Computed values

r2SCAN meta-GGA run on V2CuGa in Pmmm finished: maximum local spin magnetic moment μ_spin within a sphere = 1.39 Bohr magnetons
r2SCAN meta-GGA run on HfZrFeRh in F-43m finished: Bader partial charge averaged over Hf sites = 1.42 e, Bader partial charge averaged over Zr sites = 1.46 e, Bader partial charge averaged over Fe sites = -0.98 e, Bader partial charge averaged over Rh sites = -1.90 e
r²SCAN+rVV10 run on Rb2SnBr6 in I4/m finished: basal-plane hole effective mass = 1.5 m₀, effective hole mass along the crystallographic c axis = 1.7 m₀
r2SCAN meta-GGA run on Sr5In4Ga in P4/mmm finished: hyperbolic spectral bandwidth Δ(ħω) = 0.00 eV, absorptive part ε2 of the interband dielectric function averaged from 800 to 2500 nm = 16
HSE06 hybrid DFT run on RbTbMo2O8 in P-3m1 (remark: 4f levels left out) finished: calculated band gap Eg = 5.5 eV
r2SCAN meta-GGA run on Ca4PdZn in P4/mmm finished: atomic volume = 29 Å³ per atom
r2SCAN meta-GGA run on NiAgZn2 in P4/mmm finished: CIE L* = 78, CIELAB a* = 11, CIELAB yellow-blue coordinate b* = 13, CIELAB chroma C* = 17
r2SCAN meta-GGA run on Co3Ni2 in P4/mmm finished: G = 97.4 GPa, Young's modulus E = 255 GPa, negative ratio of transverse to axial strain = 0.31, ρ = 9.16 g/cm³, hydrostatic bulk modulus = 219 GPa, universal elastic anisotropy index = 2.7
r2SCAN meta-GGA run on Hf3Mo3As2P in P-62m finished: interband imaginary permittivity ε″ at 0.5 eV = 31, interband imaginary permittivity ε″ at 0.75 eV = 24, interband imaginary permittivity ε″ at 1 eV = 22, interband imaginary permittivity ε″ at 1.25 eV = 14, interband imaginary permittivity ε″ at 1.5 eV = 14, interband imaginary permittivity ε″ at 2 eV = 20
r2SCAN meta-GGA run on TaNbZn2 in P4/mmm finished: density of states at the Fermi level with spin-orbit coupling = 0.42 per eV per atom, cohesion energy calculated with SO coupling = 4.28 eV/atom
r2SCAN meta-GGA run on Eu2CdZnGe2 in P3m1 finished: ΔEf = -0.6 eV/atom
r2SCAN meta-GGA run on Sr2Au4Ge3Bi in P-4m2 finished: hyperbolic spectral bandwidth Δ(ħω) = 0.00 eV, absorptive part ε2 of the interband dielectric function averaged from 800 to 2500 nm = 33
r2SCAN meta-GGA run on Cs3NaNp2O9 in P-3m1 finished: main component Vzz of the EFG tensor at Na = -0.28 ×10²¹ V/m², quadrupole asymmetry parameter for sodium = 0.00, modulus of the sodium nuclear quadrupole coupling e²Qq/h = 0.693 MHz, highest-frequency Na NQR line = 0.346 MHz, main component Vzz of the EFG tensor at Np = 24.1 ×10²¹ V/m², quadrupole asymmetry parameter for neptunium = 0.00
r2SCAN meta-GGA run on Sc2FeRu5B2 in P4/mbm finished: net magnetic moment μ = 0.0 μ_B/atom
r²SCAN+U+rVV10 run on Fe2NbBr8 in C2/m finished: c-axis electron effective mass = 1.9 m₀, electron effective mass along b = 5.0 m₀
r2SCAN meta-GGA run on L10 manganese aluminum finished: CIE L* = 76, CIELAB a* = 2, CIELAB yellow-blue coordinate b* = 4, CIELAB chroma C* = 4
r2SCAN meta-GGA run on Rb2PaOs3O12 in C2 finished: Bader partial charge averaged over Rb sites = 0.92 e, Bader partial charge averaged over Pa sites = 2.97 e, Bader partial charge averaged over Os sites = 2.56 e, Bader partial charge averaged over O sites = -1.04 e
r2SCAN meta-GGA run on PtAgAu2 in P4/mmm finished: reflectance dip wavelength = 450 nm, dip reflectivity R_dip = 51 %
r2SCAN meta-GGA run on Ir in P42/mnm finished: Ir 5d electron count per atom (filled states) = 7.8, mean energy of the filled iridium 5d states measured from the Fermi level = -3.97 eV
r2SCAN meta-GGA run on Zr2InN in Cmcm finished: ΔEf = -1.1 eV/atom
r2SCAN meta-GGA run on U4Ru7As6 in Im-3m finished: Bader partial charge averaged over U sites = 1.57 e, Bader partial charge averaged over Ru sites = -0.35 e, Bader partial charge averaged over As sites = -0.64 e
HSE06 hybrid DFT run on CoAuSe2 in R-3m finished: calculated direct gap Eg^dir = 2.20 eV, bandgap calculated with spin–orbit coupling (SOC) = 0.36 eV, calculated smallest same-k valence-to-conduction gap with SOC = 2.18 eV
r2SCAN meta-GGA run on Sc5As4S in I4/m finished: atomic volume = 20 Å³ per atom
r²SCAN+U+rVV10 run on KCo2PdBr8 in P-1 finished: electron effective mass along a direction 4° from [100] = 3.5 m₀, conduction-band effective mass 18° off the ac-plane normal = 17 m₀, electron effective mass at 7° from the normal to the ab plane = 41 m₀
r2SCAN meta-GGA run on CrFe2GaN in C2/m finished: bulk resistivity times mean free path along the axis where the product is largest = 26.9 ×10⁻¹⁶ Ω m²
r2SCAN meta-GGA run on ScTi5Pd6 in Immm finished: main component Vzz of the EFG tensor at Sc = 0.41 ×10²¹ V/m², quadrupole asymmetry parameter for scandium = 0.11, modulus of the scandium nuclear quadrupole coupling e²Qq/h = 2.20 MHz, highest-frequency Sc NQR line = 0.472 MHz
r2SCAN meta-GGA run on Zr2AgIn5 in Pbam finished: ωp = 4.47 eV, √⟨v_F²⟩ = 7.62 ×10⁵ m/s, ρλ = 19.7 ×10⁻¹⁶ Ω m², smallest intraband plasma frequency = 4.34 eV, highest plasma frequency ωp in any direction = 4.58 eV, best-axis ρλ = 17.9 ×10⁻¹⁶ Ω m²
r2SCAN meta-GGA run on SrBe2H6 in C2/m finished: modulus of the beryllium nuclear quadrupole coupling e²Qq/h = 0.861 MHz, highest-frequency Be NQR line = 0.480 MHz
r2SCAN meta-GGA run on Cu2Cr3HfS8 in Pmna finished: bulk modulus = 93 GPa
r2SCAN meta-GGA run on ZrNi4Au in F-43m finished: Zr 4d electron count per atom (filled states) = 3.2, mean energy of the filled zirconium 4d states measured from the Fermi level = -2.90 eV, Ni 3d electron count per atom (filled states) = 8.9, mean energy of the filled nickel 3d states measured from the Fermi level = -1.89 eV, Au 5d electron count per atom (filled states) = 9.6, mean energy of the filled gold 5d states measured from the Fermi level = -5.13 eV
r2SCAN meta-GGA run on BaRuVO6 in P312 finished: me* = 2.80 m₀
r2SCAN meta-GGA run on SrNiIr in Imma finished: ΔEf = -0.2 eV/atom